First-principles data

With r²SCAN, we obtain for trigonal Zn$_5$SnSe$_2$Te$_4$ in P3m1 a density of 5.382 g/cm³, a mean distance to the nearest neighbour of 2.603 Å, a lattice constant a of 4.217 Å, a lattice constant c of 22.31 Å and a mean distance from the Sn site to its 4 nearest neighbours of 3.088 Å.
Calculations on rhombohedral InKI$_3$ in R3 with HSE yield a density of 3.877 g/cm³, a mean distance to the nearest neighbour of 3.109 Å, a lattice constant a of 8.538 Å, a lattice constant c of 21.77 Å and a mean distance from the I site to its first shell of neighbours of 2.947 Å.
Calculations on rhombohedral Sn$_2$Cd$_3$S$_2$Te$_3$ in R3m with r²SCAN yield a density of 6.400 g/cm³, a mean distance to the nearest neighbour of 2.924 Å, a lattice constant a of 4.222 Å, a lattice constant c of 51.52 Å and a mean distance from the Cd site to its 6 nearest neighbours of 2.929 Å.
With r²SCAN, we obtain for PtPdAuGa in P4mm a density of 15.36 g/cm³, a mean distance to the nearest neighbour of 2.664 Å, a lattice constant a of 2.922 Å, a lattice constant c of 7.194 Å and a mean distance from the Au site to its 12 nearest neighbours of 2.905 Å.
With GGA-PBEsol, we obtain for monoclinic In$_2$MgSiTeSe$_3$ in Cm a density of 5.133 g/cm³, a mean distance to the nearest neighbour of 2.556 Å, a lattice constant a of 6.480 Å, a lattice constant b of 11.57 Å, a lattice constant c of 6.329 Å and a β of the conventional cell of 118.2 °.
With r²SCAN, we obtain for monoclinic ordered Sr$_{0.5}$Ca$_{0.5}$S$_2$ in C2/m a density of 2.815 g/cm³, a mean distance to the nearest neighbour of 2.398 Å, a lattice constant a of 7.353 Å, a lattice constant b of 5.628 Å, a lattice constant c of 7.295 Å and a β of the conventional cell of 90.40 °.
Calculations on orthorhombic Ti$_6$TaZr in Amm2 with r²SCAN yield a density of 6.425 g/cm³, a mean distance to the nearest neighbour of 2.839 Å, a lattice constant a of 4.612 Å, a lattice constant b of 6.262 Å, a lattice constant c of 10.01 Å and a mean distance from the Ti site to its first shell of neighbours of 3.047 Å.
With HSE, we obtain for ordered ZnSe₀.₂₅S₀.₂₅Te₀.₅ in #39 a density of 5.212 g/cm³, a mean distance to the nearest neighbour of 2.452 Å, a lattice constant a of 8.286 Å, a lattice constant b of 8.281 Å and a lattice constant c of 11.66 Å.
With r²SCAN, we obtain for rhombohedral Cd$_2$Hg$_2$MgTe$_5$ in R3m a density of 6.097 g/cm³, a mean distance to the nearest neighbour of 2.829 Å, a lattice constant a of 4.639 Å, a lattice constant c of 113.0 Å and a mean distance from the Cd site to its 4 nearest neighbours of 2.840 Å.
Calculations on rhombohedral LiNCO in R3m with GGA-PBEsol yield a density of 1.901 g/cm³, a mean distance to the nearest neighbour of 1.438 Å, a lattice constant a of 3.223 Å, a lattice constant c of 14.26 Å and a mean distance from the Li site to its 6 nearest neighbours of 2.199 Å.
With GGA-PBEsol, we obtain for ZnPb2S2Se in C2 a density of 7.088 g/cm³, a mean distance to the nearest neighbour of 2.617 Å, a lattice constant a of 6.552 Å, a lattice constant c of 9.896 Å, a β of the conventional cell of 92.16 ° and a mean distance from the Pb site to its 2 nearest neighbours of 2.854 Å.
With GGA-PBEsol, we obtain for tetragonal Co$_4$Mn$_2$GeSb in P4/mmm a density of 9.215 g/cm³, a mean distance to the nearest neighbour of 2.490 Å, a lattice constant a of 4.088 Å, a lattice constant c of 5.823 Å and a mean distance from the Sb site to its 8 nearest neighbours of 2.550 Å.
Calculations on monoclinic Ga$_4$NPAs$_2$ in C2 with r²SCAN yield a density of 5.221 g/cm³, a mean distance to the nearest neighbour of 2.262 Å, a lattice constant a of 7.561 Å, a lattice constant b of 21.08 Å, a lattice constant c of 5.346 Å and a β of the conventional cell of 135.0 °.
Calculations on NbV2Ge2Si4 in Fmm2 with r²SCAN yield a density of 5.991 g/cm³, a mean distance to the nearest neighbour of 2.605 Å, a lattice constant a of 4.568 Å, a lattice constant b of 8.027 Å, a lattice constant c of 13.68 Å and a mean distance from the V site to its 10 nearest neighbours of 2.642 Å.
With r²SCAN, we obtain for cubic Ir$_2$Si in Fm$\bar{3}$m (remark: doubtful) a density of 15.44 g/cm³. When Ir2Si (Pnma) is measured, the density is 17.066 g/cm³ (X-ray).
Calculations on monoclinic Y$_4$OTe$_5$ in C2/m with GGA-PBEsol yield a density of 4.758 g/cm³, a mean distance to the nearest neighbour of 2.627 Å, a lattice constant a of 16.61 Å, a lattice constant b of 4.281 Å, a lattice constant c of 10.35 Å and a β of the conventional cell of 106.7 °.